When orthorhombic V$_2$O$_5$ (Pmmn) (+3% uniaxial deformation along [010]) is calculated with HSE06 (remark: doubtful: it relaxed to a cell whose proportions differ from the given one's by over 8%), the lowest zone-center optical phonon frequency (negative if imaginary) is 62.78 1/cm.
We ran PBEsol on K$_2$CdSnS$_4$ (I$\bar{4}$) (at 0.5 GPa) and found that its lowest zone-center optical phonon frequency (negative if imaginary) is 55.54 1/cm, its mean high-frequency relative permittivity is 4.768, its orientationally averaged refractive index in the long-wavelength limit is 2.183 and its linear birefringence (e-ray index minus o-ray index) is -0.105.
When CaMnS$_2$O$_8$ (C2/m) (at the lattice parameters of CaCoS$_2$O$_8$) is calculated with LDA, the largest single-site spin moment (m$_{max}$) is 4.808 μB.
When Ga$_3$AlP$_2$Sb$_2$ (Cmm2) (+4.5% uniaxial deformation along [001]) is calculated with rVV10+SOC, the lowest zone-center optical phonon frequency (negative if imaginary) is 64.54 1/cm.